First-principles data

* Zn₅Cd₂S₆Se [R3m], neutral Zn vacancy defect (site 2 of 5), 42-atom cell, μi = μi(pure element): r2SCAN+D3(BJ) formation energy 4.47 eV
* Cu₂Ni₃Co, film with its surfaces parallel to the (0001) planes, ~12 Å thick, outermost Ni replaced by Pt: PBEsol average nearest-neighbor distance ⟨dNN⟩ 2.443 Å, out-of-plane distance between the outermost atoms 10.53 Å, nearest-neighbor distance between a substituted site and the rest of the film 2.468 Å
* Cu₂SiSSe₂ [Cmc2₁], (100) slab, film 5.7 angstroms in thickness: r²SCAN surface formation energy 0.22 J/m^2
* Bi₂Se₃ [R3̄c], (0001) slab, film 9.7 angstroms in thickness: HSE06 theoretical minimum direct energy gap 1.453 eV [experiment: bulk Bi2Se3 (tetradymite, R-3m): band gap 0.27 eV (298 K)]